formula; symmetry; method; result
orthorhombic BaLaCuSe3; Pnma; r2SCAN+rVV10 shifted to the HSE06 gap; "calculated offset of the absorption onset above the band gap 0.28 eV; photon energy hν at the 10 per micron onset of direct absorption 2.95 eV; absorption coefficient at 589 nm from direct transitions 1.8 per μm; ideal solar cell efficiency η (thickness L = 0.5 μm, direct absorption) 20.3 %"
C24H22Cu2I2N4; P-1; r2SCAN+rVV10; "mean Bader atomic volume of nitrogen 12.3 Å³; mean Bader atomic volume of hydrogen 6.3 Å³; mean Bader atomic volume of copper 17.1 Å³; mean Bader atomic volume of carbon 9.8 Å³; mean Bader atomic volume of iodine 47.6 Å³"